Simulation summary

| crystal | symmetry | case | theory | remark | result |
|---|---|---|---|---|---|
| 3C-SiC | F4̄3m | Co at the Si position (Co(Si)), neutral charge state, 1 unpaired electron, defect concentration 1 × 10²⁰ cm⁻³ | PBEsol (partly with r2SCAN force constants) + T-matrix and Boltzmann transport | the same calculation in r2SCAN missed its lab check; leaves out scattering by the defect's spin or reorientation; rough, as its spin state depends on the k-points; rough, as an atom is too loosely held to be harmonic | lattice thermal conductivity at 300 K (with only the defect's mass change) 292 W/(m K); lattice thermal conductivity at 300 K (with only the defect's force-constant change) 107 W/(m K) |
| ZnInGaO₄ | R3m | Ca at the Zn position (Ca(Zn)), ordered cell, neutral defect density 1e20 cm⁻³ | PBEsol (partly with r2SCAN force constants) + T-matrix and Boltzmann transport | the same calculation in r2SCAN missed its lab check; the real, disordered material conducts heat much less well | lattice thermal conductivity at 300 K (along c) 15.3 W/(m K) |
| beta-Si₃N₄ | P6₃/m | interstitial Fe (Feᵢ), defect conc. 1E20/cm³, zero charge, 2 unpaired e⁻, directional avg. | r2SCAN + T-matrix and Boltzmann transport | this method missed its lab check; leaves out scattering by the defect's spin or reorientation; may not be converged in the phonon mesh; this method makes the pure crystal's conductivity far too high; rough, as an atom is too loosely held to be harmonic | lattice thermal conductivity at 300 K (free paths limited by boundaries to 20 nm) 20.5 W/(m K); lattice thermal conductivity at 300 K (free paths limited by boundaries to 100 nm) 46.8 W/(m K); lattice thermal conductivity at 300 K (free paths limited by boundaries to 1000 nm) 90.4 W/(m K) |
| tetragonal rutile SnO₂ | - | C at the O position (C(O)), q = -1, spin 1/2, defects at 1×10²⁶ m⁻³, phonon-electron scattering omitted, mean over crystal directions | HSE06 (partly with r2SCAN force constants) + T-matrix and Boltzmann transport | the same calculation in r2SCAN missed its lab check on dopants that give free carriers; the defect's scattering is probably a little low; leaves out scattering by the defect's spin or reorientation | lattice thermal conductivity at 300 K (with only the defect's force-constant change) 43.3 W/(m K) |
| C | Fd3̄m | Te at a substitutional site (Te(C)), +1 charge state with 1 unpaired e⁻, excluding scattering by free carriers | r2SCAN + T-matrix and Boltzmann transport | this method missed its lab check on dopants that give free carriers; leaves out scattering by the defect's spin or reorientation; rough, as it's largely extrapolated to long waves | lattice thermal conductivity at 300 K (1e21 defects/cm³) 83.4 W/(m K) |
| cubic AlSb | - | Fe at the Al position (Fe(Al)), neutral defect with 5 unpaired electrons, concentration 1 × 10²⁰ cm⁻³ | r2SCAN + T-matrix and Boltzmann transport | this method missed its lab check; leaves out scattering by the defect's spin or reorientation | lattice thermal conductivity at 300 K (free paths limited by boundaries to 20 nm) 5.19 W/(m K); lattice thermal conductivity at 300 K (free paths limited by boundaries to 100 nm) 12.1 W/(m K); lattice thermal conductivity at 300 K (free paths limited by boundaries to 1000 nm) 24.2 W/(m K) |
| zinc blende ZnSe | F4̄3m | C at the Se position (C(Se)), charge state -2, free-carrier scattering neglected, defect concentration 1 × 10²⁰ cm⁻³ | PBEsol (partly with r2SCAN force constants) + T-matrix and Boltzmann transport | the same calculation in r2SCAN missed its lab check on dopants that give free carriers; the defect's scattering is probably a little low | lattice thermal conductivity at 300 K (free paths limited by boundaries to 20 nm) 3.14 W/(m K); lattice thermal conductivity at 300 K (free paths limited by boundaries to 100 nm) 6.03 W/(m K); lattice thermal conductivity at 300 K (free paths limited by boundaries to 1000 nm) 10.7 W/(m K) |
| diamond-cubic Ge | Fd3̄m | Ta at a substitutional site (Ta(Ge)), q = +1, Ta relaxed off-site to a vacancy–interstitial-like geometry, no electron–phonon scattering, defect density 1e20 cm⁻³ | HSE06 (partly with r2SCAN force constants) + T-matrix and Boltzmann transport | the same calculation in r2SCAN missed its lab check on dopants that give free carriers; from a small supercell, whose images affect the defect strongly | lattice thermal conductivity at 300 K (with only the defect's mass change) 45.4 W/(m K); lattice thermal conductivity at 300 K (with only the defect's force-constant change) 33.9 W/(m K) |